- alpha-aluminum oxide in #167, N-for-O substitution adjacent to a H interstitial, charge +1, spin 1/2, about C1 symmetry, nucleus: Al with 5 O at 1.82 to 2.01 Å and 1 N at 2.18 Å, 2.18 Å from the atom with the most spin: HSE ²⁷Al nuclear quadrupole coupling constant (NQCC) 4.72 MHz, η_Q 0.62, spin density integrated over the atom's Voronoi cell 0.005 electrons, s-orbital spin population in the atom's PAW sphere -0.002 electrons, atomic d spin population ρ_d (PAW sphere) 0.003 electrons
- aluminum nitride, Ge-for-Al substitution, charge 0, spin 1/2, about Cs symmetry, nucleus: Al with 4 N at 1.89 to 1.91 Å, 2.94 Å from the atom with the most spin, mean of 2 alike: PBEsol on HSE06 geometries (remark: this charge is never the stable one) ²⁷Al nuclear quadrupole coupling constant (NQCC) -1.76 MHz, spin density integrated over the atom's Voronoi cell 0.021 electrons